DFT results

DD-PBE0 on HSE06 geometries predicts that the P_Si–P_Si pair in alpha-quartz SiO2 (charge +1, spin 1/2, about C1 symmetry, nucleus: O with 1 P at 1.55 Å and 1 Si at 1.67 Å, 4.24 Å from the atom with the most spin) (remark: this charge is never the stable one) has a ¹⁷O isotropic hyperfine coupling constant of -5.51 MHz, a uniaxial hyperfine constant b of the oxygen-17 nucleus (A∥ = a + 2b) of -2.81 MHz, a ¹⁷O nuclear quadrupole coupling e²Qq/h of -7.08 MHz and a net spin within the atom's Voronoi cell of 0.014 electrons.
HSE06 on r2SCAN geometries gives an O atom (bonded to 2 Ga and 1 Zn; 2.93 Å from the defect) at an O vacancy holding one H (charge +1; as H on metal; the missing O was bonded to 2 In and 1 Ga; nearest metals Ga at 1.8 Å, In at 2.3 Å, In at 2.7 Å, Zn at 3.2 Å and In at 3.5 Å) in reduced-density amorphous InGaZnO4 (ρ = 4.75 g cm⁻³) (remark: such values missed their lab check; a learned potential made the glass; the sign means little, as η is near 1) a ¹⁷O quadrupole coupling constant (C_Q) of 5.70 MHz.
r2SCAN+rVV10 on rev-vdW-DF2 geometries predicts that an ordered monolayer of the amine C6H7N (R-NH2 → RNH2*, R = phenyl) on bare m-HfO2(-111) surface (remark: this kind of calculation missed its lab check; at one density or more, protons moved, so the layer isn't quite the equation's product) has a grafting density σ with the lower energy per molecule (tested at 2.29 and 4.58) of 2.29 molecules/nm².
rev-vdW-DF2 gives the dissociation of adsorbed O3 into adsorbed O2 and O on O-precovered Ru(0001) (5.9 O atoms per nm²) (1.02 nm² cell) (remark: this method missed its lab check on clean surfaces' barriers; no saddle, as the path falls straight to the products; a reactant or product has no intact minimum) a ΔE from the separately adsorbed products to the top of the proposed path of 2.50 eV and an energy of the highest point on the proposed path relative to the gas-phase reactant of -3.15 eV.